| Formula | Symmetry | System | Method | Remark | Result |
|---|---|---|---|---|---|
| hydroxylated (0001) surface of α-Al₂O₃ at a bridging OH coverage of 15.3 nm⁻² | - | band of the Si-O stretch of O bonded to two Al and Si (one mode per cell) at the reacting site after the step O-H* + SiMe2(NMe2)2 → O-SiMe2(NMe2)* + HNMe2, 1.4 nm² cell | PBEsol | not checked against measurements; the product may have lower forms | IR band intensity per simulation cell (electric field along the surface normal) 160 km/mol |
| rutile SnO₂ | P4₂/mnm | C at the O position (C(O)), charge -1, 1 unpaired electron, no free-carrier scattering, averaged over directions | r2SCAN + T-matrix and Boltzmann transport | this method missed its lab check on dopants that give free carriers; the defect's scattering is probably a little low; leaves out scattering by the defect's spin or reorientation | defect concentration giving ΔκL/κL,0 = −10% at room temperature 1e+20 per cm³ |
| a Si dangling bond (backed by three Si) with added SH near the interface of SiO2 on Si0.75Ge0.25(001) strained to Si | - | 0.8 Å into the Si0.75Ge0.25 from interface 2 | HISS | one site in one model; the site was built around H, so may be tight; a lower structure may be missing; its depth differs with its charge; not checked against measurements | passivation reaction energy (negative if exothermic) exchanging atoms with orthorhombic S8 and H2 molecules (Fermi level at mid-gap of Si0.75Ge0.25) -1.16 eV; energy of passivation by H₂S with release of 1/2 H₂ (exothermic if negative), Fermi level at mid-gap of Si₀.₇₅Ge₀.₂₅ -0.67 eV |
| amorphous indium-zinc oxide (1:2 In:Zn) | - | In atom (with a share of the trapped electrons; neighbours O at 2.11, 2.16, 2.24 and 2.26 Å; nearest metal In at 2.98 Å; 3.97 Å from the defect) at interstitial H (charge -1; as a hydroxyl; nearest metals Zn at 2.7 Å, In at 2.7 Å, Zn at 2.8 Å, Zn at 3.1 Å and Zn at 3.1 Å) | LAK ΔSCF on r2SCAN geometries | not checked against measurements; a learned potential made the glass; it may ionize in a larger cell; metals trap two of the electrons, and in HSE06 such forms are almost never as stable as charge +1; includes a lasting rearrangement of the glass; without the cell's charged background, about 0.2 eV higher per unit of positive charge | XPS chemical shift ΔEb of the In 3d level relative to its mean in the defect-free film -0.47 eV |